Compound & Space group & Case & Theory & Result \\
\hline
GaIn2AsPSb & Pm & 1/1 SL & DFT (PBEsol) & mass density 5.321 g cm⁻³; average nearest-neighbor distance 2.538 Å; length of lattice vector a 7.356 Å; unit-cell parameter b 4.256 Å; c 10.51 Å; conventional unit-cell parameter β 90.07 deg \\
PdPt3Si2Ge2 & Pm & 1/1 SL & DFT (PBEsol) & mass density 11.99 g cm⁻³; average nearest-neighbor distance 2.447 Å; length of lattice vector a 5.638 Å; unit-cell parameter b 3.627 Å; c 6.045 Å; conventional unit-cell parameter β 90.16 deg \\
ZnMgO2 & P-4m2 & 1/1 SL & DFT (PBEsol) & mass density 4.263 g cm⁻³; average nearest-neighbor distance 1.973 Å; length of lattice vector a 3.251 Å; c 4.486 Å; mean interatomic distance between zinc and its 4 nearest neighbouring atoms 1.979 Å; mean interatomic distance between magnesium and its 4 nearest neighbouring atoms 1.970 Å \\
FeMnS2O8 & C2/m & 1/1 SL & DFT (PBE) & mass density 3.408 g cm⁻³; average nearest-neighbor distance 1.589 Å; length of lattice vector a 8.171 Å; unit-cell parameter b 5.357 Å; c 6.744 Å; conventional unit-cell parameter β 90.73 deg \\